Compound & Space group & Method & per-atom electron population of the occupied Ni(3d) states & VBM-referenced center of mass of the occupied Ni 3d partial DOS [eV] & per-atom electron population of the occupied Co(3d) states & VBM-referenced center of mass of the occupied Co 3d partial DOS [eV] & per-atom electron population of the occupied O(2p) states & VBM-referenced center of mass of the occupied O 2p partial DOS [eV] \\
\hline
NiCo$_{5}$O$_{12}$ & P-1 & r²SCAN+U+rVV10 & 7.9 & -3.64 & 6.9 & -3.55 & 4.8 & -3.04 \\